With HSE06, we obtain for Ge on P's site in zinc-blende GaP (F-43m) a minimum Ge–Ga interatomic distance in charge state +1 of 2.38 Å, an off-centre displacement of the Ge atom at charge +1 of 0.10 Å, a minimum Ge–Ga interatomic distance in charge state 0 of 2.38 Å and an off-centre displacement of the Ge atom at charge 0 of 0.04 Å.